{"formula": "ZrF4(-111) in the β phase", "case": "ligand transfer F* + HCOOH → HCOO* + HF, which hands HCOO to a top Zr atom (originally bonded to 6 F), 1.80 nm² cell", "xc": "r²SCAN+rVV10", "remark": "the saddle may be that of another motion", "O-Zr separation at the saddle point (bond formed in the reaction) [Å]": 1.96, "H-F separation at the saddle point (bond formed in the reaction) [Å]": 0.94, "r(H-O) at the TS, bond broken [Å]": 2.90, "r(F-Zr) at the TS, bond broken [Å]": 2.47, "lower bound on ν‡, the imaginary frequency at the saddle point [1/cm]": 34}